First-principles data

amorphous Al2O3 with 7.2 OH per nm², reaction OH* + phenol → OPh* + H2O, 1.11 nm² cell / r2SCAN+rVV10 (remark: one patch of a glass that a learned potential made; the slab has a lower form) / Bader charge of the reacting Al atom at the transition state 2.59 e / Bader charge of the reacting H atom at the transition state 0.63 e